First-principles data

crystal & symmetry & case & functional & remark & engineering tensile strain at peak stress [%] \\
\hline
platinum cobalt oxide & R3̄m, no. 166 & delafossite structure, in tension along [10-10], other stresses relaxed & RPBE & not checked against measurements & 17.5 \\
aluminum arsenide & F4̄3m, no. 216 & in tension along [211], other stresses relaxed & RPBE & not checked against measurements & 18.8 \\
AuSn & P6₃/mmc, no. 194 & NiAs-type structure, in tension along [0001], other stresses relaxed & PBEsol & not checked against measurements & 7.5 \\